First-principles data

[DFT (r2SCAN)] L12 Mn₃Ge, -1.2% axial strain in the [001] direction (remark: without LO-TO splitting): highest optical phonon frequency at Γ = 270 1/cm
[r2SCAN+D3(BJ)] trigonal Se (No. 152), strained +3.38% in shear between [0001] and [11̄00] (remark: without LO-TO splitting): highest optical phonon frequency at Γ = 234 1/cm; vs lab value: unstrained Se (trigonal, P3121): highest zone-centre phonon = 237 cm⁻¹ (A1 mode, Raman scattering)
[PET-MAD-S 1.6 (machine-learned potential)] Ga3N2As (P3m1), +2% biaxial strain in the (10-10) plane (remark: without LO-TO splitting): highest optical phonon frequency at Γ = 651 1/cm
[DFT (PBEsol)] Ba2PdCu (Amm2) (remark: without LO-TO splitting): highest optical phonon frequency at Γ = 143 1/cm